Simulation summary

TiTaRu2 in P4/mmm, at 8 GPa by PBEsol -> volume 14.3 A^3/atom